Simulation summary

When the surface dissociation step B2(ad) → 2 B(ad) on ruthenium(10-15) is calculated with harmonic transition-state theory on RPBE//rev-vdW-DF2, the log10 of the forward rate constant in s⁻¹ (200 °C) is 9.9, the log10 of the forward rate constant in s⁻¹ (300 °C) is 10.5, the log10 of the forward rate constant in s⁻¹ (400 °C) is 10.9 and the log10 of the backward rate constant in s⁻¹ (300 °C, per site at unit coverages) is 2.7.
We ran harmonic transition-state theory on r2SCAN+rVV10//rev-vdW-DF2 on CH₃NHCHCH₂* → CH₃NHCCH₂* + H* on Ni(111) (remark: the same calculation in rev-vdW-DF2 missed its lab check on barriers) and found that its log10 of the forward rate constant in s⁻¹ (200 °C) is 8.5, its log10 of the forward rate constant in s⁻¹ (300 °C) is 9.3, its log10 of the forward rate constant in s⁻¹ (400 °C) is 9.8, its log10 of the backward rate constant in s⁻¹ (300 °C, per site at unit coverages) is 7.7 and its log10 of the reaction probability per collision from the gas (300 °C) is 0.0.
We ran harmonic transition-state theory on RPBE//rev-vdW-DF2 on decomposition of adsorbed Si(CH₃)₃ to adsorbed Si(CH₃)₂ and adsorbed CH₃ on the Cu(111) surface (remark: only an estimate, as no saddle converged) and found that its log10 of the forward rate constant in s⁻¹ (200 °C) is -0.1, its log10 of the forward rate constant in s⁻¹ (300 °C) is 2.1, its log10 of the forward rate constant in s⁻¹ (400 °C) is 3.7 and its log10 of the backward rate constant in s⁻¹ (300 °C, per site at unit coverages) is 9.2.
When the reaction MoCl4* + BH2* → MoCl3* + BH2Cl* on Mo(321) is calculated with harmonic transition-state theory on rev-vdW-DF2 (remark: this method missed its lab check on barriers; the barrier may be too low, as DFT didn't follow the whole path; a much lower path may exist; only an estimate, as no saddle converged; a reactant or product has no intact minimum), the log10 of the forward rate constant in s⁻¹ (200 °C, per site at unit coverages) is -8.7, the log10 of the forward rate constant in s⁻¹ (300 °C, per site at unit coverages) is -5.0 and the log10 of the forward rate constant in s⁻¹ (400 °C, per site at unit coverages) is -2.4.
When the reaction CHC* → C2* + H* on W(110) is calculated with harmonic transition-state theory on RPBE//rev-vdW-DF2, the log10 of the forward rate constant in s⁻¹ (200 °C) is 3.0, the log10 of the forward rate constant in s⁻¹ (300 °C) is 4.9, the log10 of the forward rate constant in s⁻¹ (400 °C) is 6.1 and the log10 of the backward rate constant in s⁻¹ (300 °C, per site at unit coverages) is 3.0.
When SiHI₃* → SiI₃* + H* on the Si-terminated tetragonal WSi₂(112) surface is calculated with harmonic transition-state theory on RPBE//rev-vdW-DF2 (remark: a pose with a barely broken bond is lower; further bonds break past the saddle; the reactant is unbound in this method, so this means little), the log10 of the forward rate constant in s⁻¹ (200 °C) is 11.1, the log10 of the forward rate constant in s⁻¹ (300 °C) is 11.5 and the log10 of the forward rate constant in s⁻¹ (400 °C) is 11.8.
When the reaction Rh(CH2CHCH2)3* + O* → Rh(CH2CHCH2)2* + CH2CHCH2O* on Rh(111) precovered with 5.1 O per nm² (1.57 nm² cell) is calculated with harmonic transition-state theory on r2SCAN+rVV10//rev-vdW-DF2 (remark: the same calculation in rev-vdW-DF2 missed its lab check on clean surfaces' barriers; the barrier may be too high, as the path starts above the reactants' lowest state; the barrier may be too low, as DFT didn't follow the whole path; DFT didn't follow the whole path; the slab's lower magnetic state isn't used; may be too fast, as any rise to the separated fragments isn't counted), the log10 of the forward rate constant in s⁻¹ (200 °C, per site at unit coverages) is -11.1, the log10 of the forward rate constant in s⁻¹ (300 °C, per site at unit coverages) is -7.0 and the log10 of the forward rate constant in s⁻¹ (400 °C, per site at unit coverages) is -4.1.
We ran harmonic transition-state theory on RPBE//rev-vdW-DF2 on the reaction Ti(N(CH3)2)(NH)* → Ti(HN(CH3)2)N* on N/Ti-terminated TiN(100) and found that its log10 of the forward rate constant in s⁻¹ (200 °C) is -2.7, its log10 of the forward rate constant in s⁻¹ (300 °C) is 0.1, its log10 of the forward rate constant in s⁻¹ (400 °C) is 2.1 and its log10 of the backward rate constant in s⁻¹ (300 °C) is 6.8.
We ran harmonic transition-state theory on rev-vdW-DF2 on N(CH₃)₂ detachment on Al/Rh-terminated RhAl(110) (Al(N(CH₃)₂)(acac) → Al(acac) + N(CH₃)₂, all species adsorbed) (acac: acetylacetonate) (remark: this method missed its lab check on barriers) and found that its log10 of the forward rate constant in s⁻¹ (200 °C) is 2.7, its log10 of the forward rate constant in s⁻¹ (300 °C) is 4.6, its log10 of the forward rate constant in s⁻¹ (400 °C) is 6.0 and its log10 of the backward rate constant in s⁻¹ (300 °C, per site at unit coverages) is 8.7.
We ran harmonic transition-state theory on RPBE//rev-vdW-DF2 on the reaction AlHBr2* → AlBr2* + H* on Al/Sc-terminated Al3Sc(111) and found that its log10 of the forward rate constant in s⁻¹ (200 °C) is 12.6, its log10 of the forward rate constant in s⁻¹ (300 °C) is 12.5, its log10 of the forward rate constant in s⁻¹ (400 °C) is 12.5, its log10 of the backward rate constant in s⁻¹ (300 °C, per site at unit coverages) is 9.3 and its log10 of the reaction probability per collision from the gas (300 °C) is 0.0.
We ran harmonic transition-state theory on RPBE//rev-vdW-DF2 on the reaction Ta((CH3)3CN)(N(CH3)2)3* → Ta((CH3)3CN)(CH3NCH2)(N(CH3)2)2* + H* on Al-terminated Al3Ta(110) precovered with 15.1 H per nm² (1.86 nm² cell) (remark: may be too fast, as any rise to the separated fragments isn't counted; the reactant is unbound in this method, so this means little) and found that its log10 of the forward rate constant in s⁻¹ (200 °C) is -3.6, its log10 of the forward rate constant in s⁻¹ (300 °C) is -0.8 and its log10 of the forward rate constant in s⁻¹ (400 °C) is 1.3.
We ran harmonic transition-state theory on optB88-vdW//rev-vdW-DF2 on SiI₂OH(a) → SiI₂(a) + OH(a) at the Si-terminated Mo₃Si(110) surface (remark: the same calculation in rev-vdW-DF2 missed its lab check on barriers) and found that its log10 of the forward rate constant in s⁻¹ (200 °C) is 1.5, its log10 of the forward rate constant in s⁻¹ (300 °C) is 3.4, its log10 of the forward rate constant in s⁻¹ (400 °C) is 4.8 and its log10 of the backward rate constant in s⁻¹ (300 °C, per site at unit coverages) is 6.5.